First-principles data

Calculations on ferroelectric caesium dihydrogen phosphate (-1.6% biaxial strain in the (001) plane) with HSE06 hybrid DFT yield a theoretical lowest direct bandgap of 7.329 eV.